## ottemannite Sn2S3 (Pnma)
MS2 results
calculated direct band gap: 1.07 eV

## InAuY4O (Cmcm, no. 63)
r2SCAN results
electric field gradient Vzz at Au: 47.5 ×10²¹ V/m²
(Vxx − Vyy)/Vzz at the Au site: 0.05
absolute value of eQV_zz/h at the gold nucleus: 629 MHz
highest nuclear quadrupole resonance frequency of gold: 314 MHz